Calculated properties

compound	case	method	remark	ΔBE(O 1s) relative to the O mean in the defect-free film [eV]
amorphous In-Ga-Zn oxide (In:Ga:Zn = 1:1:4)	O atom (neighbours Ga at 1.86 Å (which has 4 O), Ga at 1.87 Å (4 O), Zn at 1.89 Å (4 O)), defect-free, quenched sample 3	r2SCAN ΔSCF	not checked against measurements; a learned potential made the glass	0.78